DFT results

Crystal & Symmetry & System & Functional & Remark & Result \\
\hline
Zr6AgAu & Pm-3 & - & DFT (LDA) & - & computed electronic band gap 0.00 eV \\
AgSbS16F6 & C2/c & at 1.5 GPa & HSE06+D3(BJ) & doubtful & CBM effective mass 1.53 m_e \\
NbHf$_{3}$C$_{3}$N & Amm2, no. 38 & - & DFT-r2SCAN & - & formation energy per atom -1.31 eV/atom \\
Al$_{4}$Ga$_{2}$AsSb$_{5}$ & P3m1, no. 156 & - & DFT (LDA) & - & computed E$_{g}$ (direct) 0.283 eV \\
ZnHgPb$_{2}$Se$_{4}$ & Pmmm, no. 47 & - & DFT (LDA) & doubtful: it includes the strain energy of another functional's geometry & formation energy per atom -0.30 eV/atom \\
ordered Ta$_{1.75}$Nb$_{0.25}$Au & I4mm, no. 107 & - & HISS & - & computed electronic band gap 0.00 eV \\
Zr$_{7}$Mg & Immm, no. 71 & - & DFT-r2SCAN & - & average DOS within approximately ±0.2 eV of the Fermi level 0.785 states/eV per atom \\
Sn$_{3}$SSe$_{2}$Te$_{3}$ & P3m1, no. 156 & - & rev-vdW-DF2 & - & formation energy per atom -0.20 eV/atom \\